Al₇P₂As₃Sb₂ (R3m); HSE06 hybrid DFT; heat of formation -0.51 eV/atom
RbCuSe (I4/mmm); DFT-LDA (remark: doubtful); hole effective mass (harmonic mean over directions) 2.251 m_0
Si₃Ge (Fm3̄m); r2SCAN+rVV10 (remark: doubtful: the k-mesh, or the interpolation on it, may be too coarse); DOS near E_F (about ±0.2 eV) 0.434 states/eV per atom; average v_F 15.33 10⁵ m/s
VTaP₂ (Imm2); r2SCAN meta-GGA; heat of formation -0.93 eV/atom
Co₄P₄SeS₃ (R3), biaxially strained by +2.4% in the (101̄0) plane, cell otherwise fixed; DSH; computed energy gap 2.11 eV
Mo3IrAgAl3 (P3m1); DFT (PBEsol); intrinsic resistivity at 300 K 84.7 uOhm cm
KRhTe₂ (R3̄m); PET-MAD-S 1.6 (machine-learned potential); bulk modulus B 41 GPa
CaTiCu2Ge (I-4m2); PET-OMat-S (machine-learned potential); atomic volume 17.8 A^3/atom
LuMoO₄Cl (P1̄), biaxially strained by +2% in the (001) plane, cell otherwise fixed; r2SCAN meta-GGA (remark: without LO-TO splitting); maximum zone-center phonon frequency (no LO-TO splitting) 946 cm-1
Bi₂AsP₅S₁₂ (Pm); PET-MAD-S 1.6+D3(BJ) (machine-learned potential) (remark: doubtful: the cell and its end members may not have kept one structure); mixing energy relative to BiAs₃S₆ and BiP₃S₆ in the P21/m structure 3.384 meV per atom
CdPbSSe (P-6m2); rev-vdW-DF2; wavenumber of the lowest-lying optical phonon at the Brillouin zone centre (negative if imaginary) 23.23 cm-1
Ga₂AsBi (R3m), constrained to the Ga₂AsSb lattice; OFR2; DOS near E_F (about ±0.2 eV) 0.067 states/eV per atom
La₂FeZnO₆ (R3̄); HSE06 hybrid DFT (remark: doubtful); computed energy gap 2.71 eV
Mn₂GeSe₄ (Cmmm); AM05 (remark: not the ground state); DOS near E_F (about ±0.2 eV) 0.365 states/eV per atom; highest spin moment of any atom 4.070 Bohr magnetons
SrMnGe (P4/nmm); SevenNet-0 (machine-learned potential); wavenumber of the lowest-lying optical phonon at the Brillouin zone centre (negative if imaginary) 62.08 cm-1
CaSnSSe (Pmm2); r2SCAN meta-GGA (remark: doubtful: the gap is so narrow that the bands may be inverted); electron effective mass m* 0.20 m_0